## bare (10-10) surface of GaN, ordered monolayer of the carboxylic acid C13H23F3O2 (R-COOH → RCOO* + H*, R = 12,12,12-trifluorododecyl, H* on a surface anion)
BEEF-vdW on rev-vdW-DF2 geometries results
remark: this kind of calculation missed its lab check
energetically most favorable coverage on a per-molecule basis (out of 2.43, 3.04 and 4.06): 3.04 molecules/nm²